Compound	Theory	Valence offset (film less substrate) [eV]	Conduction offset (film less substrate) [eV]
P2₁/m V₂O₅ (001) on a F4̄3m BP (111)B substrate	r2SCAN+rVV10 with HSE06 band edges	-1.88	-0.995
P4/nmm AcOBr(001) on Pm-3m BaSnO3(100)	r2SCAN+rVV10 with HSE06 band edges	-1.57	1.03
R-3m TlBiS2(0001) on R-3m Sb2Te2Se(0001)	r2SCAN+rVV10 with HSE06 band edges	0.393	0.583
P63mc CdS(11-20) on I4/mmm Ba2HfS4(001)	r2SCAN+rVV10 with HSE06 band edges	0.304	0.873